1. kesterite-type Cu₂ZnGeS₄, Mo dopant on a Zn site, substituted fraction x = 1/4: HSE06 calculated gap between filled and empty levels 0.699 eV
2. KNaTa2O6 (Amm2), Sn substituting for Ta, 1 in 6: HSE06 calculated gap between filled and empty levels 0.000 eV
3. Nb₃Ni₅Sb₅ (C2), Mn dopant on a Nb site (site 1 of 2), substituted fraction x = 1/6: DD-r²SCANH (remark: doubtful: the moment doesn't fit the electron count, so bands are partly filled on this k-mesh) calculated gap between filled and empty levels 0.000 eV, net spin moment of the cell 3 μB, largest spin moment on one atom 3.970 μB
4. Al4AsSb3 (I-42m), neutral As vacancy, 32-atom cell: HSE06 (remark: doubtful: a missing or small moment may come from starting with too little spin, or none) calculated gap between filled and empty levels 0.000 eV, net spin moment of the cell 0.000 μB, largest spin moment on one atom 0.000 μB
5. beta-WSi₂, Ba dopant on a W site, substituted fraction x = 1/9: LDA calculated gap between filled and empty levels 0.000 eV
6. Bi₂Si₃O₉ (P6₃/m), W dopant on a Si site, substituted fraction x = 1/6: DD-RSH-CAM calculated gap between filled and empty levels 4.025 eV, net spin moment of the cell 2 μB, largest spin moment on one atom 1.005 μB
7. BaIn₂As₂ (P2/m), C dopant on an As site (site 2 of 4), substituted fraction x = 1/16: optB88-vdW calculated gap between filled and empty levels 0.000 eV
8. Ta₂RuSi₂ (C2/m): HSE06 calculated gap between filled and empty levels 0.124 eV
9. Fr₃TeSe (P3), Sb dopant on a Se site, substituted fraction x = 1/6: SCAN0 calculated gap between filled and empty levels 1.714 eV, net spin moment of the cell 1 μB, largest spin moment on one atom 0.457 μB
10. delafossite LaCuO₂, Mo dopant on a La site, substituted fraction x = 1/13: DD-r²SCANH calculated gap between filled and empty levels 3.049 eV, net spin moment of the cell 3 μB
11. RbCl₂F (Cm), S dopant on a F site, substituted fraction x = 1/9: r²SCAN0 calculated gap between filled and empty levels 2.527 eV, net spin moment of the cell 1 μB, largest spin moment on one atom 0.415 μB
12. SnGe₈Si₃ (Cm), neutral missing Ge atom (site 6 of 8), cell size N_atoms = 24: PBEsol (remark: doubtful: it relaxed to a cell whose proportions differ from the given one's by over 8%) calculated gap between filled and empty levels 0.000 eV
13. Hg₇Se₂Te₅ (P1): PBEsol calculated gap between filled and empty levels 0.000 eV
14. Na2AgTlF6 (R3), Sn substituting for Tl, 1 in 4: PBEsol calculated gap between filled and empty levels 0.000 eV
15. GaSb, Ag dopant on a Ga site, with 12.5% silver: HSE06 (remark: doubtful: the moment doesn't fit the electron count, so bands are partly filled on this k-mesh) calculated gap between filled and empty levels 0.000 eV, net spin moment of the cell 0.750 μB, largest spin moment on one atom 0.121 μB
16. Ba2V3O9 (P21): HSE06 calculated gap between filled and empty levels 2.884 eV, largest spin moment on one atom 0.790 μB
17. CaSnO3 (R-3), Au substituting for Sn, 25% Au: PBEsol calculated gap between filled and empty levels 0.392 eV
18. SnSSe (P6₃mc), neutral missing Se atom, cell size N_atoms = 24: LDA calculated gap between filled and empty levels 0.051 eV
19. BiCrO3 (Pnma), Sn substituting for Bi, 1 in 8: r²SCAN+rVV10 (remark: not the ground state) calculated gap between filled and empty levels 0.459 eV
20. RbAlS2 (Ama2), P substituting for S (5-fold site), 1 in 16: HISS calculated gap between filled and empty levels 2.503 eV, net spin moment of the cell 1 μB, largest spin moment on one atom 0.457 μB
21. ordered Hg₀.₇₅Zn₀.₂₅Se₀.₅Te₀.₅ (R3m): TASK calculated gap between filled and empty levels 0.000 eV
22. Ba₄Sn₃O₁₀ (I4/mmm), Bi dopant on a Sn site (site 1 of 2), substituted fraction x = 1/6: HSE06 calculated gap between filled and empty levels 0.000 eV
23. Al6PAs5 (P-4m2), neutral Al vacancy (site 3 of 3), 48-atom cell: HSE06 calculated gap between filled and empty levels 0.000 eV
24. MgB₄ (Pnma), Y dopant on a Mg site, substituted fraction x = 1/8: PBEsol calculated gap between filled and empty levels 0.000 eV